formula  symmetry  method  energy offset between the first and second valence bands [eV]
H2O2PRb  Pnma  r²SCAN  0.00
CsSeO2F  P21/m  r2SCAN+rVV10  0.08